compound & symmetry & system & theory & theoretical widest gap in the density of states around EF [eV] & theoretical highest occupied to lowest unoccupied eigenvalue gap [eV] \\
\hline
AlB3N4 & Amm2, orthorhombic & neutral N vacancy (next to 4 B), 48-atom cell & TPSS & 1.845 & 0.234 \\
YGa4AlN6 & P3m1, trigonal & - & PW91 & 1.840 & 1.840 \\
Sr2MgB2S6 & C2/m, monoclinic & neutral S vacancy (3-fold site), 33-atom cell & HSE06@PBE & 1.629 & 1.267 \\
ordered Sn0.25Ge0.5Si0.25O2 & Cmm2, orthorhombic & neutral O vacancy (next to 1 Ge, 1 O, 1 Si and 1 Sn), 24-atom cell & HSEsol & 3.028 & 3.028 \\